First-principles data

Q: What does PBE0-D3(BJ) on r2SCAN+rVV10 geometries give for the reaction Sr-O + NH3 → Sr-NH2 + H-O of one molecule with one Sr-O bond in amorphous SrTiO3 (at one 2.61 Å bond picked for a low product, with the attacked Sr bonded to 8 O, and the leaving O to 1 Ti and 3 Sr at angles of 87°, 104° and 159° to the bond) (remark: a learned potential made the glass; the attacked bond doesn't fully break)?
A: The theoretical gap of the cell at Γ (at the transition state) is 5.56 eV and the theoretical gap of the cell at Γ (in the product) is 5.27 eV.

Task: estimate the r2SCAN+rVV10 result for the reaction Si-O + H2 → Si-H + H-O of one molecule with one Si-O bond in SiOₓ (amorphous, x = 1.75, cell formula Si$_{40}$O$_{70}$) (site selected for a low-lying product state, Si–O distance 1.63 Å, first shell of 4 O for the attacked Si and 2 Si for the leaving O, Si–O–Si = 139°) (remark: the glass is a bond-switching model).
Answer: theoretical gap of the cell at Γ (before the molecule comes) 4.66 eV, theoretical gap of the cell at Γ (with the molecule beside it, before it reacts) 4.66 eV, theoretical gap of the cell at Γ (at the transition state) 4.70 eV and theoretical gap of the cell at Γ (in the product) 4.71 eV

Task: estimate the PBE0-D3(BJ) on r2SCAN+rVV10 geometries result for the reaction Si-O + CH3OH → Si-OCH3 + H-O of one molecule with one Si-O bond in amorphous Si$_{40}$O$_{40}$N$_{18}$C$_{10}$H$_{14}$ cell representing SiOCN with 11 at.% H (single typical site: bond length 1.6 Å, Si under attack with 3 O and 1 C neighbors, departing O with 2 Si neighbors and a bond angle of 120°) (remark: the glass is a bond-switching model; the attacked bond doesn't fully break).
Answer: theoretical gap of the cell at Γ (in the product) 6.23 eV

Task: estimate the r2SCAN+rVV10 result for the reaction Ge-Ge + H2 → Ge-H + H-Ge of one molecule with one Ge-Ge bond in vitreous GeSe (at one representative 2.72 Å bond, attacked Ge coordinated to 2 Se and 1 Ge, leaving Ge coordinated to 2 Se and 2 Ge at 114°, 115° and 127° to that bond) (remark: a learned potential made the glass).
Answer: theoretical gap of the cell at Γ (before the molecule comes) 1.00 eV, theoretical gap of the cell at Γ (with the molecule beside it, before it reacts) 1.02 eV, theoretical gap of the cell at Γ (at the transition state) 1.13 eV and theoretical gap of the cell at Γ (in the product) 1.10 eV

Task: estimate the PBE0-D3(BJ) on r2SCAN+rVV10 geometries result for the reaction Si-C + CH3OH → Si-OCH3 + H-C of one molecule with one Si-C bond in non-crystalline SiC hydrogenated to 42 at.% H (cell formula Si$_{40}$C$_{44}$H$_{60}$) (a single bond of length 1.88 Å selected for low TS energy, target Si bound to 4 C, departing C bound to 4 Si at 85°, 119° and 137° from the bond) (remark: the glass is a bond-switching model).
Answer: theoretical gap of the cell at Γ (before the molecule comes) 4.32 eV and theoretical gap of the cell at Γ (with the molecule beside it, before it reacts) 4.33 eV

Q: What does PBE0-D3(BJ) on r2SCAN+rVV10 geometries give for the reaction As-Se + HF → As-F + H-Se of one molecule with one As-Se bond in vitreous As$_{2}$Se$_{3}$ (site selected for a low-lying product state, As–Se distance 2.43 Å, first shell of 3 Se for the attacked As and 2 As for the leaving Se, As–Se–As = 88°) (remark: a learned potential made the glass)?
A: The theoretical gap of the cell at Γ (before the molecule comes) is 2.62 eV, the theoretical gap of the cell at Γ (with the molecule beside it, before it reacts) is 2.60 eV and the theoretical gap of the cell at Γ (in the product) is 2.60 eV.

Task: estimate the r2SCAN+rVV10 result for the reaction In-O + H2S → In-SH + H-O of one molecule with one In-O bond in vitreous InGaZnO$_{4}$ (at one 2.23 Å bond picked for a low transition state, with the attacked In bonded to 6 O, and the leaving O to 1 Ga, 2 Zn and 1 In at angles of 95°, 123° and 126° to the bond) (remark: a learned potential made the glass; the molecule falls apart with no barrier).
Answer: theoretical gap of the cell at Γ (in the product) 1.42 eV

Task: estimate the r2SCAN+rVV10 result for the reaction S-S + H2O → S-OH + H-S of one molecule with one S-S bond in vitreous GeS$_{2}$ (representative 2.06 Å S–S bond, attacked S with 1 S + 1 Ge neighbours, leaving S with 1 S + 1 Ge at 102° to the bond) (remark: a learned potential made the glass; the highest of 2 saddles).
Answer: theoretical gap of the cell at Γ (at the transition state) 1.32 eV

Q: What does r2SCAN+rVV10 give for the reaction Si-N + H2S → Si-SH + H-N of one molecule with one Si-N bond in amorphous Si2N2O (at one 1.87 Å bond picked for a low transition state and for a low product, with the attacked Si bonded to 1 O and 3 N, and the leaving N to 3 Si at angles of 89° and 153° to the bond) (remark: a learned potential made the glass; a higher saddle may lie on the way)?
A: The theoretical gap of the cell at Γ (at the transition state) is 3.40 eV.